First-principles data

Calculations on AgCuGa2Ti2 (space group P-6m2) (at 12 GPa) with DFT (PBEsol) yield a minimum optical phonon frequency ω_min at the Γ point (imaginary modes negative) of 82.01 1/cm.